- HfZrO4 (Pc, #7), substitutional strontium impurity at the hafnium site complexed with the oxygen vacancy (Sr_Hf–V_O), polar orthorhombic phase, Hf and Zr in alternate (001) planes, charge +1, spin 1/2, on the O site with 2 Hf and 1 Zr at a mean 2.11 Å, about C1 symmetry, nucleus: Zr with 7 O at 2.06 to 2.29 Å, 2.09 Å from the atom with the most spin: PBEsol on HSE06 geometries (remark: this charge is never the stable one; the isotropic part is numerically unsure by about 3 MHz; the isotropic part lacks core polarization) isotropic hyperfine parameter a for zirconium-91 9.72 MHz
- m-ZrO2, substitutional sulfur impurity at the oxygen site (S_O), charge +1, spin 1/2, on the O site with 3 Zr at a mean 2.09 Å, about C1 symmetry, nucleus: Zr with 6 O at 2.06 to 2.27 Å and 1 S at 2.45 Å, 2.45 Å from the atom with the most spin: r2SCAN on HSE06 geometries (remark: this charge is never the stable one; the isotropic part is numerically unsure by about 3 MHz; the isotropic part lacks core polarization; in a test radical the isotropic part was over 25% off the all-electron value) isotropic hyperfine parameter a for zirconium-91 -5.58 MHz